DFT results

## InAlP2 (P-4m2) with Cd on 12.5% of the In sites (1.4×10²¹ cm⁻³), ordered alloy, periodic array of neutral dopants, at the undoped r2SCAN lattice, no spin-orbit coupling
r²SCAN results
remark: not checked against measurements
energy of the conduction-band valley on the Γ→Z line at 0.21 of its length relative to the CB minimum, undoped host: 0.133 eV
Δ(E$_{valley}$ − E$_{CBM}$) on doping for the conduction valley at fraction 0.21 from Γ toward Z: 0.004 eV
energy of the R conduction valley above the CBM, undoped host: 0.264 eV
variation with doping of E$_{c}$,R − E$_{CBM}$: 0.015 eV

## InAlP2 (P-4m2) with O on 1.56% of the P sites (3.4×10²⁰ cm⁻³), ordered alloy, periodic array of neutral dopants, at the undoped r2SCAN lattice, no spin-orbit coupling
r²SCAN results
remark: not checked against measurements
energy of the conduction-band valley on the Γ→Z line at 0.21 of its length relative to the CB minimum, undoped host: 0.134 eV
Δ(E$_{valley}$ − E$_{CBM}$) on doping for the conduction valley at fraction 0.21 from Γ toward Z: -0.009 eV
energy of the R conduction valley above the CBM, undoped host: 0.267 eV
variation with doping of E$_{c}$,R − E$_{CBM}$: 0.013 eV